[hybrid DFT (HSE06)] BaBi2F8(001) in C2/m, No. 12, BaF2-terminated, with F beneath, from the bulk band edges: E_vac − E_VBM = 7.03 eV
[DFT (r2SCAN)] TlPrMo2O8 in P4/nnc, (112) surface, ending in O over O, from the bulk band edges (remark: 4f levels left out): E_vac − E_VBM = 7.22 eV